When t-phase Hf0.5Zr0.5O2 (space group P42/nmc) with 9.38 cation% La and 9.38 cation% V (relaxed lattice parameters and positions (zero stress), one Hf13Zr13La3V3O64 SQS, no configurational averaging) is calculated with LDA (remark: not checked against measurements; the tetragonal cell is distorted, and is tetragonal only on average), the shortest lattice parameter of the pseudocubic cell is 5.070 Å, the intermediate pseudo-cubic cell parameter is 5.105 Å and the longest cell edge in the pseudocubic setting is 5.137 Å.
When the gas-phase protolysis ScBr3 + CH3SH → Sc(CH3S)Br2 + HBr is calculated with r2SCAN-D4//ωB97X-D3(BJ) (remark: the same calculation in ωB97M-V missed its lab check on transition metals' reaction enthalpies), the ΔH of reaction at 298 K is 71.2 kJ/mol.
We ran r2SCAN on a periodically ordered alloy containing 1 Cu_Ti per 8 Ti lattice sites in titanium mononitride in Fm-3m, #225 (cell formula Ti7CuN8, SG R3m, charge 0, tensile axis [100], other σ_ij = 0) (remark: the cell distorts with no load, and only one orientation of that was followed) and found that its true stress at 9.4% elongation is 18.8 GPa and its true stress at 10% elongation is 17.6 GPa.
We ran HSE06 on free-standing 1T-PtSe2 monolayer with In at the Se site (remark: an unsure charge correction; such values missed their lab check) and found that its (-2/-1) thermodynamic transition level above the valence band edge is 2.38 eV, its (-2/-1) thermodynamic transition level below the conduction band edge is -0.40 eV and its ε(-1/-2) − E_vac is -3.75 eV.
When cation-codoped polar orthorhombic HfO2 containing La (9.38% of cation sites) and V (9.38% of cation sites) (relaxed lattice parameters and positions (zero stress), one Hf26La3V3O64 SQS, no configurational averaging) is calculated with r2SCAN+rVV10 (remark: not checked against measurements; the polar phase is strongly distorted), the theoretical energy band gap (counting any defect levels) is 2.27 eV.
When cation-codoped polar orthorhombic ZrO2 containing La (6.25% of cation sites) and Nb (6.25% of cation sites) ((001) film under 0% biaxial strain, one quasirandom Zr28La2Nb2O64 supercell, lowest of the unconstrained polarization-reversal paths found, 32 f.u. reversed) is calculated with r2SCAN (remark: not checked against measurements), the ferroelectric switching barrier is 15.8 meV per formula unit.
When the etch step SF6(g) → 2 F (each on 1 Ru) + SF4 (near the surface, with no covalent bond to it) (SF6 breaking its S-F bond) on bare RuO2(110) surface (1.18 nm^2 surface supercell) is calculated with rev-vdW-DF2//r2SCAN+rVV10 (remark: not checked against measurements; its electronic state is in doubt; r2SCAN+rVV10's magnetism here may be an artefact), the adsorption energy E_ads prior to reaction, with negative values for exothermic adsorption is -0.39 eV and the reaction energy relative to the separated reactants is -1.93 eV.
We ran rev-vdW-DF2 on the reaction Ir(CH2CHCH2)3* → Ir(CH2CHCH2)2* + CH2CHCH2* on Ir(111) precovered with 7.4 O per nm² (1.61 nm² cell) (remark: this method missed its lab check on clean surfaces' barriers; any barrier to entering the layer is left out) and found that its apparent activation barrier, referenced to the gas-phase reactant is -0.99 eV.
When a vacant Ga site next to a Hf dopant on a Ga site (Va_Ga–Hf_Ga) in β-gallium(III) oxide in C2/m, #12 (Ga sites with 4 O ligands, mean bond length 1.84 Å, and 4 O ligands, mean bond length 1.84 Å, net spin moment 2 μB when the charge is 0 and 1 μB when it is -1) is calculated with HSE06 + one-dimensional multiphonon theory (remark: it has rearranged away from the named sites; one charge is never the lowest (negative U); the carrier changes its orbital on the way; from an extrapolated curve; such values missed their lab check badly, and real capture can be far faster), the direct multiphonon electron capture cross-section at 300 K, charge state 0 is 4.9e-18 cm², the direct multiphonon electron capture cross-section at 150 K, charge state 0 is 2e-18 cm², the direct multiphonon electron capture cross-section at 450 K, charge state 0 is 1.1e-17 cm², the direct multiphonon rate coefficient for electron capture at T = 300 K into the defect with initial charge q = 0 is 1.1e-10 cm³/s and the E_a of the electron capture cross section around 300 K, defect initially in charge state 0 is 0.05 eV.
We ran r2SCAN on a vacant Ti site next to an interstitial O atom (Va_Ti–O_i) in pentatitanium trisilicide in P63/mcm, #193 (Ti vacancy on the 4d site) (remark: not checked against measurements; a lower pair with a displaced host atom isn't counted; only metastable, as the same atoms are lower as a pair) and found that its defect formation energy relative to the lowest-energy O site at the Ti-rich limit where a native defect becomes spontaneous is 6.51 eV, its defect formation energy relative to the lowest-energy O site at the Si-rich limit where a native defect becomes spontaneous is 4.94 eV and its defect formation energy relative to the lowest-energy O site, with chemical potentials halfway between their extremes is 5.73 eV.
We ran r2SCAN on Mg/W co-substituted wurtzite GaN with cation-site fractions of 12.5% Mg and 4.17% W (stress-free, single Ga40Mg6W2N48 special quasirandom structure, collective polarization reversal through the hexagonal-BN-like intermediate) (remark: not checked against measurements) and found that its ferroelectric switching barrier is 342.2 meV per formula unit, its relative energy of the reversed state (initial state = 0, dopants not redistributed) is 5.6 meV per formula unit and its ferroelectric polarization P_s along c, half of the total reversal 2P_s is 129.2 μC cm⁻².
When the N-decorated V_O near the interface of La-doped HfO2/SiO2 on Si(001) (0.2 Å on the HfO2 side of interface 2, the first interface of SiO2 with HfO2) is calculated with TASK (remark: one site in one model; one charge is only metastable; the same calculation in HSE06 missed its lab check), the defect level (+1/0) above E_V of silicon is -1.99 eV and the defect level (0/-1) above E_V of silicon is -0.75 eV.
When vacancy-assisted In migration in rhodium aluminide in Pm-3m, #221 (at an Al lattice site with a paired Al vacancy, rich limits bounded by the pure elements or by spontaneously forming vacancies, no competing compounds included) is calculated with RPBE on r2SCAN geometries (remark: the same calculation in r2SCAN missed its lab check; diffusion in real samples may be far faster), the activation energy for diffusion including vacancy formation in the rhodium-rich limit is 1.77 eV and the activation energy for diffusion including vacancy formation in the aluminum-rich limit is 3.35 eV.
When O replacing N near the interface of a SiO2 overlayer on Si3N4 (0.5 Å into the amorphous Si3N4 from interface 2, at a site bonded to 3 Si, Fermi level at the VBM of amorphous Si3N4, against O2 molecules and N2 molecules) is calculated with HISS (remark: one site in one model; not checked against measurements), the E_f (q = +1) is -4.37 eV, the E_f (q = 0) is -1.69 eV and the E_f (q = -1) is 1.61 eV.
We ran rev-vdW-DF2 on r2SCAN+rVV10 geometries on one Ar atom in amorphous Y2O3 (at one cell's bottleneck, centred 1.69 Å from the nearest atom of the undisturbed glass, closest contact Ar to O 2.68 Å) (remark: not checked against measurements; a learned potential made the glass; bonds of the glass change; what the saddle joins is unconfirmed; a lower path may be missing; the top is approximate, as no saddle converged) and found that its E_a for permeation (highest transition state on the easiest route through the glass vs. the free gas) is 3.90 eV and its E_TS − E_min for diffusion (TS: highest point of the easiest path through the glass, min: lowest-energy site) is 3.26 eV.
We ran r2SCAN on a Cr dopant on a Si site (Cr_Si) in titanium silicocarbide in P63/mmc, #194 and found that its Cr Bader charge is -0.14 e, its magnetic moment on the Cr atom is 3.11 Bohr magnetons, its Ω_rel is 5.2 Å³, its minimum Cr-Ti distance is 2.76 Å and its minimum Cr-Si distance is 2.82 Å.